{"compound": "PrMgSn", "space_group": "Pnma", "method": "r2SCAN meta-GGA", "states at the Fermi level per eV per atom of its element (Pr 5d)": 0.96, "states at the Fermi level per eV per atom of its element (Sn 5s)": 0.012, "states at the Fermi level per eV per atom of its element (Sn 5p)": 0.14}